FeCo2Ni5 (Pbam) was studied in r2SCAN, where its energy of formation equals -0.03 eV per atom.
Within r²SCAN+rVV10, KLiSr₂I₆ (R3, No. 146) is found to have an energy of formation of -1.74 eV per atom.
Li₅AtCl₄ (P3m1, No. 156) was studied in r2SCAN, where its distance to the next valence band equals 0.00 eV.
LaAu₂Al₂ (P4/nmm, No. 129) was studied in r2SCAN, where its bulk modulus equals 103 GPa.
Within r2SCAN, Sc₃CoGa₃Sn₂ (P6̄2m, No. 189) is found to have a states at the Fermi level per eV per atom of its element (Sc 3d) of 0.56, a states at the Fermi level per eV per atom of its element (Co 3d) of 0.67, a states at the Fermi level per eV per atom of its element (Ga 4s) of 0.041, a states at the Fermi level per eV per atom of its element (Ga 4p) of 0.13, a states at the Fermi level per eV per atom of its element (Sn 5s) of 0.015 and a states at the Fermi level per eV per atom of its element (Sn 5p) of 0.12.
Within r2SCAN, TbOsB2 (Pnma) is found to have an interband ε2 (0.5 eV) of 61, an interband ε2 (0.75 eV) of 25, an interband ε2 (1 eV) of 16, an interband ε2 (1.25 eV) of 17, an interband ε2 (1.5 eV) of 22 and an interband ε2 (2 eV) of 19.
Within r2SCAN, Ti₃IrTe₆ (R3̄, No. 148) is found to have an electrons per atom (filled shells, Ir 5d) of 8.2, a band centre from the Fermi level (filled shells, Ir 5d) of -3.21 eV, an electrons per atom (filled shells, Ti 3d) of 2.9, a band centre from the Fermi level (filled shells, Ti 3d) of -2.18 eV, an electrons per atom (filled shells, Te 5s) of 1.8 and a band centre from the Fermi level (filled shells, Te 5s) of -11.89 eV.
Within r²SCAN+rVV10, PaSe5 (Cmcm) is found to have an interband ε2 (3 eV) of 7.6 and an interband ε2 (5 eV) of 5.0.
Within r2SCAN, AuGaGe (P6₃mc, No. 186) is found to have a colour CIELAB (L*) of 76, a colour CIELAB (a*) of -2, a colour CIELAB (b*) of -7 and a colour CIELAB (C*) of 8.
Within r²SCAN+rVV10 shifted to the HSE06 gap, K₅OIBr₂ (Immm, No. 71) is found to have a refractive index at 589 nm (along a) of 1.67, a refractive index at 589 nm (along b) of 1.68 and a refractive index at 589 nm (along c) of 1.67.
Within r2SCAN, Na₂UO₂(P₂O₇) (Pna2₁, No. 33) is found to have an energy above hull of 0.0 meV/atom, a cohesive energy of 5.56 eV/atom, a density of 4.33 g/cm³ and a formation energy with spin-orbit coupling of -2.712 eV/atom.
Within r²SCAN+rVV10, K₂LiPS₄ (Fddd, No. 70) is found to have a volume of 25.3 Å³ per atom.